Simulation summary

orthorhombic Cu₂Rb₂S₂SeZn in Pnma / r2SCAN+rVV10 / V/N 27.9 Å^3/atom
hexagonal BaZrO₃ (barium zirconate) in P6₃/mmc / r2SCAN meta-GGA / ρ 5.94 g/cm^3 / decomposition energy (negative if stable) 66 meV/atom / E_coh per atom 6.78 eV/atom; vs measured: BaZrO3 (Pm-3m): density = 6.26 g/cm³ (pycnometry)
orthorhombic MgO₃Zn₂ in Cmc2₁, gap: HSE06, wavelength: 589, thickness: 500 / r2SCAN with independent particles and HSE06's gap, at 589 nm / index of refraction at λ = 589 nm (if hν is below the direct bandgap) 1.86 / birefringence at 589 nm (if below the direct band gap) 0.014
orthorhombic O₄PbZn₂ in Cmmm / r2SCAN meta-GGA / elastic shear modulus 49 GPa / Young's modulus 133 GPa
Ga3AlN4 in Cmc21, (100) surface / r2SCAN+rVV10 / surface energy 2.32 J/m²
Pb3V2O9 in P21/m / r2SCAN+U / elastic shear modulus 23 GPa / Young's modulus 61 GPa
orthorhombic B₃Co₂NiTaW₂ in Pnma, (010) surface plane, spin polarisation off / r2SCAN meta-GGA / surface energy 4.02 J/m²
hexagonal B₄₈BaMg₂₇ in P-62m / DFT (PBEsol) / ρ 2.59 g/cm^3 / decomposition energy (negative if stable) 40 meV/atom / DOS(EF) 0.28 per eV per atom
Mg2TiSnAs4 in I-42m, (110) surface / r2SCAN+rVV10 / surface energy 0.72 J/m²
cubic K₄S₄Sn in P-43n / r2SCAN+rVV10 / elastic shear modulus 10 GPa / Young's modulus 27 GPa
monoclinic HgO₄U in P2₁/c / r2SCAN meta-GGA / V/N 15.0 Å^3/atom
tetragonal Hf₃Mg₃N₅O₃Sc₂ in P4/mmm / r2SCAN meta-GGA / total magnetic moment per atom 0.00 μB/atom
Ruddlesden-Popper Al₂La₂O₇Sr in I4/mmm, O monovacancy / the study of a defect (r2SCAN, against HSE06's band edges) / O vacancy formation energy under O-poor conditions with the Fermi level at mid-gap -1.91 eV
monoclinic Al₂Se₅Zn₂ in P2₁ / HSEsol / theoretical energy band gap 3.04 eV
C14 Laves phase Au₂K, (0001) surface plane / r2SCAN meta-GGA / work function 2.73 eV
monoclinic Ca₃GdLiO₁₆Pd₁₁ in Cm / r2SCAN meta-GGA / ρ 7.45 g/cm^3 / decomposition energy (negative if stable) 9 meV/atom / E_coh per atom 4.66 eV/atom
SbS in I41/a / r2SCAN+rVV10 / heat of formation -0.21 eV/atom
tetragonal Ge₈Mo₇Si₈Ta in P4mm / r2SCAN meta-GGA / ρ 7.59 g/cm^3 / decomposition energy (negative if stable) 19 meV/atom / E_coh per atom 5.13 eV/atom / DOS(EF) 0.16 per eV per atom
rhombohedral MoO₁₂Y₆ in R-3 / r2SCAN meta-GGA / bulk modulus B 155 GPa
monoclinic Gd₁₅O₂₄Ti in C2 / r2SCAN meta-GGA / heat of formation -3.66 eV/atom
hexagonal YZr₂ in P6/mmm / r2SCAN meta-GGA / V/N 25.7 Å^3/atom
tetragonal AlCuP₄Si₂ in I-4 / HSE06 hybrid DFT / theoretical Eg (direct) 1.63 eV
orthorhombic CaMg₂N₆Zr₃ in Fddd / r2SCAN meta-GGA / hydrogenic donor ionization energy ED 0.8 meV / hydrogenic donor radius 107.1 Å / total (electronic + ionic) dielectric constant ε0 for screening of a point charge 84.1
rhombohedral C₃Ge₂Hf₂Nb₂ in R-3m / r2SCAN meta-GGA / bulk modulus B 195 GPa